DFT results

compound  symmetry  system  method  remark  result
AlN  -  hydrogen–vacancy complex (H_i–V_Al), charge -1, spin 1/2, about Cs symmetry, nucleus: Al with 4 N at 1.87 to 1.93 Å, 1.87 Å from the atom with the most spin, mean of 2 alike  r2SCAN on HSE06 geometries  the isotropic part lacks core polarization  ²⁷Al isotropic hyperfine coupling constant -26.3 MHz; axial part b of the aluminum-27 hyperfine interaction (A∥ = A_iso + 2b) 0.65 MHz
dissociation of adsorbed Ta(HBr)NBr4 to adsorbed TaNBr4 and HBr on N-terminated ε-TaN(10-11)  -  -  optB88-vdW//rev-vdW-DF2  this method puts whole depositions too far uphill  ΔE_rxn (species adsorbed separately) -2.04 eV
TiSi  Pnma  0.2 atomic percent excess titanium  r2SCAN + dilute-defect thermodynamics  this method missed its lab check on diffusion in compounds; a lower path may exist; uses lower magnetic states in which it wasn't relaxed  effective activation energy for diffusion along a via the Ti antisite-vacancy pair at 300 °C (formation + migration) 3.09 eV
α-Al2O3  -  iridium interstitial (Ir_i), overall spin moment 0 μB when the defect charge is +3, 1 μB when it is +2, metastable arrangement when it is +3  DD-r2SCAN  the same atoms are lower as another defect  (3+/2+) level relative to the valence band maximum 5.12 eV; (3+/2+) level's depth below the conduction band minimum 5.02 eV